AlAgSiO₄ (space group R3c, #161) by r2SCAN => mean Bader basin volume (Ag) 24.2 Å³, mean Bader basin volume (Al) 3.5 Å³, mean Bader basin volume (Si) 2.8 Å³, mean Bader basin volume (O) 17.8 Å³
MoB₂O₆ (space group C2, #5) by r2SCAN => mean Bader basin volume (Mo) 10.4 Å³, mean Bader basin volume (B) 1.2 Å³, mean Bader basin volume (O) 14.1 Å³
Sn₂Al₂Sr₂Ba (space group Immm, #71) by r2SCAN => mean Bader basin volume (Ba) 29.9 Å³, mean Bader basin volume (Sr) 23.2 Å³, mean Bader basin volume (Al) 24.9 Å³, mean Bader basin volume (Sn) 53.2 Å³
Re₂PbO₈ (space group P31m, #157) by r2SCAN => mean Bader basin volume (Pb) 21.5 Å³, mean Bader basin volume (Re) 11.3 Å³, mean Bader basin volume (O) 16.2 Å³
InPtRhY (space group F4̄3m, #216) by r2SCAN => mean Bader basin volume (Y) 13.3 Å³, mean Bader basin volume (Rh) 20.6 Å³, mean Bader basin volume (Pt) 23.6 Å³, mean Bader basin volume (In) 17.0 Å³
Ga₄PdRu₃ (space group Pmmm, #47) by r2SCAN => mean Bader basin volume (Ru) 16.4 Å³, mean Bader basin volume (Pd) 16.0 Å³, mean Bader basin volume (Ga) 11.0 Å³
AlMgGe (space group Pnma, #62) by r2SCAN => mean Bader basin volume (Mg) 6.8 Å³, mean Bader basin volume (Al) 13.2 Å³, mean Bader basin volume (Ge) 35.1 Å³
ScSb₂ (space group Pnma, #62) by r2SCAN => mean Bader basin volume (Sc) 12.3 Å³, mean Bader basin volume (Sb) 30.9 Å³
tetragonal CrB by r2SCAN => mean Bader basin volume (Cr) 8.6 Å³, mean Bader basin volume (B) 7.8 Å³
Ga₃Ni₂Mg₄ (space group C2/m, #12) by r2SCAN => mean Bader basin volume (Mg) 6.8 Å³, mean Bader basin volume (Ni) 22.9 Å³, mean Bader basin volume (Ga) 25.3 Å³
LaSr₅Te₆ (space group C2/m, #12) by r²SCAN+rVV10 => mean Bader basin volume (Sr) 20.6 Å³, mean Bader basin volume (La) 24.8 Å³, mean Bader basin volume (Te) 51.1 Å³
Pt₇HfGe₂ (space group I4/mmm, #139) by r2SCAN => mean Bader basin volume (Hf) 11.3 Å³, mean Bader basin volume (Pt) 18.6 Å³, mean Bader basin volume (Ge) 11.1 Å³
Ba6PSe2Br3 (space group C2/m) by r²SCAN+rVV10 => mean Bader basin volume (Ba) 29.9 Å³, mean Bader basin volume (P) 42.6 Å³, mean Bader basin volume (Se) 42.0 Å³, mean Bader basin volume (Br) 41.0 Å³
Zn₂Pd₃Y (space group P6₃/mmc, #194) by r2SCAN => mean Bader basin volume (Y) 14.8 Å³, mean Bader basin volume (Pd) 19.8 Å³, mean Bader basin volume (Zn) 13.5 Å³
SnLaTlBr₆ (space group P3̄1c, #163) by r²SCAN+rVV10 => mean Bader basin volume (Tl) 33.4 Å³, mean Bader basin volume (La) 21.9 Å³, mean Bader basin volume (Sn) 23.3 Å³, mean Bader basin volume (Br) 42.5 Å³
Sr2AgRuO6 (space group R3) by r2SCAN => mean Bader basin volume (Ag) 14.0 Å³, mean Bader basin volume (Sr) 16.2 Å³, mean Bader basin volume (Ru) 9.4 Å³, mean Bader basin volume (O) 12.7 Å³